DFT results

an N vacancy with added F near the interface of Al2O3 on GaN(0001), 1.5 Å into the GaN from interface 1, the Ga face, (0001), of GaN against Al2O3 | r²SCAN (remark: one site in one model; the defect moves or rebonds away from this site; includes a wider rearrangement of the stack; a lower state of another sort isn't counted; not checked against measurements) | binding energy (positive if bound) relative to interstitial F 5.1 Å into the GaN (Fermi level at the VBM of GaN) 3.47 eV
a Ga dangling bond (backed by three N) with added F near the interface of Al2SiO5 on GaN(0001), 0.8 Å into the GaN from interface 1, the Ga face, (0001), of GaN against Al2SiO5 | r²SCAN (remark: one site in one model; the site was built around H, so may be tight; a lower structure may be missing; the passivant also bonds to other atoms; not checked against measurements) | binding energy (positive if bound) relative to interstitial F 5.1 Å into the GaN (Fermi level at the VBM of GaN) 3.60 eV